Computed values

| crystal | system | theory | remark | reaction energy from the separated reactants to the adsorbed products [eV] |
|---|---|---|---|---|
| bare TiN(100) | reaction NiCp2 → C10H9Ni* + H* (by C-H scission, with the H going to the surface's N; NiCp2 = bis(cyclopentadienyl)nickel), 1.16 nm² cell | r2SCAN+rVV10 | not checked against measurements | -1.13 |
| clean a-HfO2 surface | reaction Hf(NMe2)4 → Hf(NMe2)3* + NMe2* (Hf(NMe2)4 = tetrakis(dimethylamido)hafnium) at a full inhibitor layer of aniline (bound by aniline → C6H6N* + H*; 1.7 per nm²), less one molecule per cell,, 1.19 nm² of surface per supercell | optB88-vdW//r2SCAN+rVV10 | not checked against measurements; one patch of a glass that a learned potential made; other bonds change too; the reference layer relaxed to a lower form | -3.97 |